- RhLa2 (Pnnm): HSE06 hybrid DFT theoretical band gap 0.0 eV